First-principles data

Q: What does r2SCAN+SOC give for the Zn$_{Pt}$ defect in Al$_3$Pt$_2$ (P-3m1) (with 3.57% zinc)?
A: The DOS near E$_F$ (about ±0.4 eV) is 0.168 states/eV per atom.

Task: estimate the HSE06 result for Be substituting for In in InTe (Fm-3m) (1 in 16).
Answer: DOS near E$_F$ (about ±0.4 eV) 0.378 states/eV per atom

Q: What does r2SCAN give for Al substituting for Fe (next to 8 Fe) in Fe3Ge (Fm-3m) (1 in 24)?
A: The DOS near E$_F$ (about ±0.4 eV) is 0.792 states/eV per atom, the spin polarization near the Fermi level is -53.62 %, the total spin magnetic moment of the cell is 55.14 μ_B and the maximum site-projected spin moment is 2.763 μ_B.

Q: What does r2SCAN give for the V$_{Sm}^{×}$ defect in FSSm (P4/nmm) (24-atom supercell)?
A: The DOS near E$_F$ (about ±0.4 eV) is 0.820 states/eV per atom, the spin polarization near the Fermi level is 70.33 %, the total spin magnetic moment of the cell is 32.16 μ_B and the maximum site-projected spin moment is 4.947 μ_B.

Q: What does HSE06 give for the Si$_{P}$ defect (3-fold site) in As$_3$B$_2$In$_3$P$_2$ (Cm) (substituted fraction x = 1/6)?
A: The DOS near E$_F$ (about ±0.4 eV) is 0.096 states/eV per atom.

Task: estimate the r2SCAN result for the V$_{Mg}^{×}$ defect (site 4 of 5) in Mg$_{15}$Si (P-6m2) (48-atom supercell).
Answer: DOS near E$_F$ (about ±0.4 eV) 0.368 states/eV per atom

Q: What does SCAN+rVV10 give for the V$_{Pd}^{×}$ defect (site 1 of 2) in CaPd$_6$Y (P-6m2) (24-atom supercell)?
A: The DOS near E$_F$ (about ±0.4 eV) is 0.646 states/eV per atom.

Q: What does HSE06 give for the Zn$_{Mg}$ defect (4-fold site) in AlBa$_2$In$_4$Mg$_3$ (C222) (substituted fraction x = 1/9)?
A: The DOS near E$_F$ (about ±0.4 eV) is 0.376 states/eV per atom.

Task: estimate the PBEsol result for the V$_{Sc}^{×}$ defect in ScSe (P6$_3$/mmc) (32-atom supercell).
Answer: DOS near E$_F$ (about ±0.4 eV) 0.448 states/eV per atom

Q: What does WC give for the V$_{W}^{×}$ defect in C$_3$Mo$_5$W (Cm) (36-atom supercell)?
A: The DOS near E$_F$ (about ±0.4 eV) is 0.502 states/eV per atom.

Q: What does optPBE-vdW give for Cu$_3$P$_2$Y (P-1)?
A: The DOS near E$_F$ (about ±0.4 eV) is 0.244 states/eV per atom.

Task: estimate the BEEF-vdW result for In$_3$Te (Pnma).
Answer: DOS near E$_F$ (about ±0.4 eV) 0.372 states/eV per atom

Q: What does PBEsol give for the Zr$_{Sc}$ defect (next to 1 Co and 7 Ir) in CoIr$_2$Sc$_3$ (P-3m1) (with 16.7% zirconium)?
A: The DOS near E$_F$ (about ±0.4 eV) is 0.440 states/eV per atom, the total spin magnetic moment of the cell is 1.344 μ_B and the maximum site-projected spin moment is 0.860 μ_B.

Q: What does PBEsol give for the Ga$_{In}^{×}$ defect in Au$_2$Ga$_2$In (P6$_3$/mmc) (30-atom supercell)?
A: The DOS near E$_F$ (about ±0.4 eV) is 0.323 states/eV per atom.

Q: What does PBEsol give for a neutral U interstitial in UAl3 (Pm-3m) (32-atom cell)?
A: The DOS near E$_F$ (about ±0.4 eV) is 1.436 states/eV per atom, the total spin magnetic moment of the cell is 0.009 μ_B and the maximum site-projected spin moment is 1.998 μ_B.

Task: estimate the HSE06 result for a neutral Sr vacancy in Sr2MgIr4Sb3 (P-4m2) (30-atom cell).
Answer: DOS near E$_F$ (about ±0.4 eV) 0.387 states/eV per atom

Q: What does PBEsol give for CuMnPd$_6$Pt$_8$ (Cmmm)?
A: The DOS near E$_F$ (about ±0.4 eV) is 1.195 states/eV per atom, the spin polarization near the Fermi level is 7.61 %, the maximum site-projected spin moment is 3.622 μ_B and the MnPt$_4$Pd$_3$–CuPt$_4$Pd$_3$ mixing energy (I4/mmm endmembers as reference) is 2.076 meV/atom.

Q: What does PBEsol give for the S$_{P}$ defect (next to 1 P and 3 Pd) in AuP$_8$Pd$_3$ (R-3) (with 6.25% sulfur)?
A: The DOS near E$_F$ (about ±0.4 eV) is 0.388 states/eV per atom.

Task: estimate the HSE06 result for Y substituting for La in LaRhSi2 (C2/c) (1 in 8).
Answer: DOS near E$_F$ (about ±0.4 eV) 0.403 states/eV per atom

Q: What does SOGGA give for CuHfMgO$_4$ (Imma)?
A: The DOS near E$_F$ (about ±0.4 eV) is 0.477 states/eV per atom, the spin polarization near the Fermi level is -72.44 % and the maximum site-projected spin moment is 0.607 μ_B.

Q: What does r2SCAN+rVV10 give for Pt substituting for Pd in PdNi3GeSi (P3m1) (1 in 6)?
A: The DOS near E$_F$ (about ±0.4 eV) is 0.480 states/eV per atom.

Task: estimate the rev-vdW-DF2 result for Hf$_3$Te$_8$Ti (R-3m).
Answer: DOS near E$_F$ (about ±0.4 eV) 0.324 states/eV per atom, shear modulus (VRH average) 14.59 GPa, Young's modulus E in the Hill approximation 37.48 GPa, C$_{11}$ 77.93 GPa, C$_{12}$ 18.83 GPa and C$_{13}$ 12.11 GPa

Q: What does PBEsol give for a neutral Ir-on-Ta antisite in TaNb5Ir2 (P-4m2) (32-atom cell)?
A: The DOS near E$_F$ (about ±0.4 eV) is 0.776 states/eV per atom.

Q: What does r2SCAN give for MnVSn2Se8 (P-1) (remark: not the ground state)?
A: The DOS near E$_F$ (about ±0.4 eV) is 0.409 states/eV per atom, the spin polarization near the Fermi level is 48.54 % and the maximum site-projected spin moment is 3.501 μ_B.

Task: estimate the r2SCAN result for the V$_{Ga}^{×}$ defect (5-fold site) in Ca$_3$Ga$_9$Pt$_2$ (C2/m) (28-atom supercell).
Answer: DOS near E$_F$ (about ±0.4 eV) 0.322 states/eV per atom

Task: estimate the r2SCAN result for a neutral Ag vacancy (next to 11 Ag and 1 Rh) in RhAg8 (I4/mmm) (27-atom cell).
Answer: DOS near E$_F$ (about ±0.4 eV) 0.454 states/eV per atom

Task: estimate the HSE06 result for the Ir$_{Ru}$ defect in Al$_4$Ni$_3$Ru (Cmmm) (substituted fraction x = 1/4).
Answer: DOS near E$_F$ (about ±0.4 eV) 0.286 states/eV per atom

Task: estimate the optB86b-vdW result for CuGa$_2$Zr$_6$ (P31m).
Answer: DOS near E$_F$ (about ±0.4 eV) 1.163 states/eV per atom

Q: What does mBEEF give for the V$_{Ni}^{×}$ defect (site 3 of 4) in Al$_6$CuNi$_4$Pt (P4mm) (24-atom supercell)?
A: The DOS near E$_F$ (about ±0.4 eV) is 0.340 states/eV per atom.

Q: What does r2SCAN give for the V$_{Sn}^{×}$ defect (site 3 of 3) in AuCu$_6$Sn$_5$ (P-6m2) (36-atom supercell)?
A: The DOS near E$_F$ (about ±0.4 eV) is 0.357 states/eV per atom.

Task: estimate the r2SCAN+SOC result for the v$_{W}^{×}$ defect in B$_2$VW$_2$ (P4/mbm) (30-atom supercell).
Answer: DOS near E$_F$ (about ±0.4 eV) 0.386 states/eV per atom

Task: estimate the PBEsol result for the Ti$_{Ge}^{×}$ defect in Ge$_2$PtTi$_6$ (P-62m) (27-atom supercell).
Answer: DOS near E$_F$ (about ±0.4 eV) 1.023 states/eV per atom